LiSb$_{2}$ [P4/mbm, tetragonal] / r²SCAN / calculated band-gap energy: 0.00 eV